Computed values

PBE run on ZrSiN₂O in P2₁, monoclinic (remark: without LO-TO splitting) finished: highest Γ-point phonon frequency = 931 cm^-1
r²SCAN+D3(BJ) run on K2Hg3Sn2S8 in C2 finished: effective mass of electrons = 0.37 m₀